Computed values

At the PBEsol level, wurtzite-type GaN with scandium substituted on 8.33% of the cation sites (single-domain (0001) epitaxial film, 0% biaxial strain, alloy modeled by one Ga44Sc4N48 SQS) (remark: not checked against measurements) shows a stiffness coefficient C11 of 320 GPa, a stiffness coefficient C12 of 130 GPa, a stiffness coefficient C13 of 103 GPa, a stiffness coefficient C33 of 335 GPa and a stiffness coefficient C44 of 85 GPa.
At the r2SCAN+rVV10 level, polar o-Hf0.5Zr0.5O2 with 6.25% of the cations replaced by Si ((001) film, -3% biaxial strain, Hf15Zr15Si2O64 SQS cell, single domain, axis 1 = long axis, axis 3 ∥ P (fluorite reference)) (remark: not checked against measurements) shows a stiffness coefficient C11 of 456 GPa, a stiffness coefficient C22 of 377 GPa, a stiffness coefficient C33 of 371 GPa, a stiffness coefficient C23 of 157 GPa, a stiffness coefficient C13 of 138 GPa and a stiffness coefficient C12 of 206 GPa.
At the PBEsol level, polar o-HfO2 with 6.25% of the cations replaced by Ti ((001) film, -2% biaxial strain, Hf30Ti2O64 SQS cell, single domain, axis 1 = long axis, axis 3 ∥ P (fluorite reference)) (remark: not checked against measurements) shows a stiffness coefficient C11 of 455 GPa, a stiffness coefficient C22 of 405 GPa, a stiffness coefficient C33 of 418 GPa, a stiffness coefficient C23 of 150 GPa, a stiffness coefficient C13 of 140 GPa and a stiffness coefficient C12 of 197 GPa.
According to LDA, wurtzite AlN with Zn on 8.33% of the cation sites and Si on 8.33% of the cation sites ((0001) film at +2% biaxial strain, one quasi-random Al40Zn4Si4N48 cell, single domain) (remark: not checked against measurements) has a stiffness coefficient C11 of 352 GPa, a stiffness coefficient C12 of 115 GPa, a stiffness coefficient C13 of 110 GPa, a stiffness coefficient C33 of 310 GPa and a stiffness coefficient C44 of 116 GPa.
According to r2SCAN, wurtzite-type GaN with lutetium substituted on 16.7% of the cation sites (single-domain (0001) epitaxial film, -1% biaxial strain, alloy modeled by one Ga40Lu8N48 SQS) (remark: not checked against measurements) has a stiffness coefficient C11 of 312 GPa, a stiffness coefficient C12 of 142 GPa, a stiffness coefficient C13 of 116 GPa, a stiffness coefficient C33 of 313 GPa and a stiffness coefficient C44 of 78 GPa.
At the LDA level, wurtzite-type Ga0.75Sc0.25N with lanthanum substituted on 8.33% of the cation sites (stress-free, Ga32Sc12La4N48 SQS supercell, one configuration, monodomain) (remark: not checked against measurements) shows a stiffness coefficient C11 of 252 GPa, a stiffness coefficient C12 of 140 GPa, a stiffness coefficient C13 of 115 GPa, a stiffness coefficient C33 of 221 GPa and a stiffness coefficient C44 of 64 GPa.
According to LDA, GaN (wurtzite), Zn content 16.7% and Hf content 16.7% of cation sites (single-domain (0001) epitaxial film, -2% biaxial strain, alloy modeled by one Ga32Zn8Hf8N48 SQS) (remark: not checked against measurements) has a stiffness coefficient C11 of 320 GPa, a stiffness coefficient C12 of 160 GPa, a stiffness coefficient C13 of 130 GPa, a stiffness coefficient C33 of 328 GPa and a stiffness coefficient C44 of 69 GPa.
At the PBEsol level, polar Pca2₁ HfO2 containing Nd on 6.25% of cation sites together with compensating O-site vacancies on 1.56% of O sites ((111) film, -2% biaxial strain, Hf30Nd2O63 SQS cell, single domain, axis 1 = long axis, axis 3 ∥ P (fluorite reference)) (remark: not checked against measurements) shows a stiffness coefficient C11 of 395 GPa, a stiffness coefficient C22 of 390 GPa, a stiffness coefficient C33 of 386 GPa, a stiffness coefficient C23 of 138 GPa, a stiffness coefficient C13 of 136 GPa and a stiffness coefficient C12 of 166 GPa.
At the PBEsol level, Hf0.5Zr0.5O2:(Y,Ta) in the polar Pca2₁ phase, on 12.5% and 12.5% of cation sites respectively (cell and ions relaxed to zero stress, single Hf12Zr12Y4Ta4O64 SQS cell, single-domain state, 1 along the long axis, 3 along P measured from the fluorite phase) (remark: not checked against measurements) shows a stiffness coefficient C11 of 346 GPa, a stiffness coefficient C22 of 371 GPa, a stiffness coefficient C33 of 355 GPa, a stiffness coefficient C23 of 124 GPa, a stiffness coefficient C13 of 107 GPa and a stiffness coefficient C12 of 139 GPa.
According to r2SCAN+rVV10, wz-Al0.67Sc0.33N alloyed with As at an anion fraction of 2.08% (stress-free, Al32Sc16N47As SQS supercell, one configuration, monodomain) (remark: not checked against measurements) has a stiffness coefficient C11 of 305 GPa, a stiffness coefficient C12 of 150 GPa, a stiffness coefficient C13 of 127 GPa, a stiffness coefficient C33 of 217 GPa and a stiffness coefficient C44 of 99 GPa.
At the r2SCAN+rVV10 level, polar Pca2₁ Hf0.5Zr0.5O2 containing Sr on 3.12% of cation sites together with compensating O-site vacancies on 1.56% of O sites ((111) film, -1% biaxial strain, Zr16Hf15SrO63 SQS cell, single domain, axis 1 = long axis, axis 3 ∥ P (fluorite reference)) (remark: not checked against measurements) shows a stiffness coefficient C11 of 398 GPa, a stiffness coefficient C22 of 382 GPa, a stiffness coefficient C33 of 373 GPa, a stiffness coefficient C23 of 126 GPa, a stiffness coefficient C13 of 124 GPa and a stiffness coefficient C12 of 158 GPa.
According to PBEsol, wurtzite AlN with Ca on 8.33% of the cation sites and Hf on 8.33% of the cation sites ((0001) film at +3% biaxial strain, one quasi-random Al40Ca4Hf4N48 cell, single domain) (remark: not checked against measurements) has a stiffness coefficient C11 of 275 GPa, a stiffness coefficient C12 of 108 GPa, a stiffness coefficient C13 of 111 GPa, a stiffness coefficient C33 of 191 GPa and a stiffness coefficient C44 of 107 GPa.
According to PBEsol, charge-compensated La/Si co-doped polar orthorhombic HfO2 (Pca2_1) with La on 6.25% and Si on 3.12% of cation sites and vacancies on 1.56% of O sites (cell and ions relaxed to zero stress, single Hf29La2SiO63 SQS cell, single-domain state, 1 along the long axis, 3 along P measured from the fluorite phase) (remark: not checked against measurements; a more distorted form of the stress-free polar phase is lower) has a stiffness coefficient C11 of 327 GPa, a stiffness coefficient C22 of 364 GPa, a stiffness coefficient C33 of 365 GPa, a stiffness coefficient C23 of 131 GPa, a stiffness coefficient C13 of 119 GPa and a stiffness coefficient C12 of 137 GPa.
According to HSE06, polar orthorhombic (Pca21) ZrO2 with N on 1.56% of the anion sites and F on 1.56% of the anion sites (stress-free, Zr32O62NF cell, single domain, axis 1 the long one and 3 along the polarization as counted from fluorite) (remark: not checked against measurements) has a stiffness coefficient C11 of 355 GPa, a stiffness coefficient C22 of 403 GPa, a stiffness coefficient C33 of 400 GPa, a stiffness coefficient C23 of 132 GPa, a stiffness coefficient C13 of 101 GPa and a stiffness coefficient C12 of 136 GPa.
At the LDA level, charge-compensated Al/Ga co-doped polar orthorhombic Hf0.5Zr0.5O2 (Pca2_1) with Al on 3.12% and Ga on 3.12% of cation sites and vacancies on 1.56% of O sites (cell and ions relaxed to zero stress, single Hf15Zr15AlGaO63 SQS cell, single-domain state, 1 along the long axis, 3 along P measured from the fluorite phase) (remark: not checked against measurements) shows a stiffness coefficient C11 of 358 GPa, a stiffness coefficient C22 of 396 GPa, a stiffness coefficient C33 of 395 GPa, a stiffness coefficient C23 of 138 GPa, a stiffness coefficient C13 of 115 GPa and a stiffness coefficient C12 of 150 GPa.
At the r2SCAN level, polar orthorhombic (Pca21) HfO2 with Sn on 6.25% of the cation sites (stress-free, one quasi-random Hf30Sn2O64 cell, single domain, axis 1 the long one and 3 along the polarization as counted from fluorite) (remark: not checked against measurements) shows a stiffness coefficient C11 of 339 GPa, a stiffness coefficient C22 of 408 GPa, a stiffness coefficient C33 of 399 GPa, a stiffness coefficient C23 of 126 GPa, a stiffness coefficient C13 of 87 GPa and a stiffness coefficient C12 of 129 GPa.